Computed values

Crystal, Space group, Method, Result
tetragonal TaMnPt6, #123, r2SCAN, stiffness coefficient c11 350 GPa; stiffness coefficient c12 197 GPa; stiffness coefficient c13 202 GPa; stiffness coefficient c33 340 GPa; stiffness coefficient c44 130 GPa; stiffness coefficient c66 124 GPa
hexagonal Pd5In, #189, r2SCAN, stiffness coefficient c11 241 GPa; stiffness coefficient c12 146 GPa; stiffness coefficient c13 120 GPa; stiffness coefficient c33 261 GPa; stiffness coefficient c44 37.5 GPa